Q: What does G0W0@ωB97X-D3(BJ)//ωB97X-D3(BJ) give for gaseous SiO2 (name: silicon dioxide) (remark: not checked against measurements)?
A: The binding energy of occupied level 5 (counted from the highest, with levels of like energy grouped) is 30.0 eV and the binding energy of occupied level 6 (counted from the highest, with levels of like energy grouped) is 30.8 eV.

Q: What does HSE06 on r²SCAN geometries give for a Zn atom (bonded to 4 O; 3.15 Å from the defect) at an O vacancy holding one H (charge +1; as H on metal; the missing O was bonded to 3 In and 1 Zn; nearest metals In at 2.0 Å, In at 2.1 Å, Zn at 2.5 Å, In at 2.6 Å and Zn at 3.2 Å) in amorphous In-Ga-Zn-O (In:Ga:Zn = 2:1:3) (remark: such values missed their lab check; a learned potential made the glass)?
A: The quadrupole coupling C_Q of ⁶⁷Zn is -13.3 MHz.